DFT results

1. Ga<sub>4</sub>Mn<sub>3</sub>LaO<sub>12</sub> (Im-3): r2SCAN+U bulk modulus K 212 GPa
2. CaLaCrSnO6 (Pc): r2SCAN+U bulk modulus K 177 GPa
3. PbNiY (Pnma): r2SCAN bulk modulus K 91 GPa
4. Ni<sub>2</sub>MgY<sub>2</sub> (P4/mbm): r2SCAN bulk modulus K 74 GPa
5. AgNO3 (Pbca): r2SCAN bulk modulus K 35 GPa [expt.: bulk modulus = 28.8 GPa]
6. Pt<sub>3</sub>ZrCa<sub>2</sub>Ge<sub>4</sub> (P-4m2): r2SCAN bulk modulus K 111 GPa
7. CuPtRhTi (Pmmm): r2SCAN bulk modulus K 225 GPa
8. InPd<sub>2</sub>Th<sub>2</sub> (P4/mbm): r2SCAN bulk modulus K 107 GPa
9. IrRh<sub>2</sub>Ta<sub>3</sub> (P4/mmm): r2SCAN bulk modulus K 269 GPa
10. TiFeSi (Amm2): r2SCAN bulk modulus K 158 GPa
11. V4CP2N (P-3m1): r2SCAN bulk modulus K 237 GPa
12. Mn<sub>3</sub>Si (Pmmn): r2SCAN bulk modulus K 113 GPa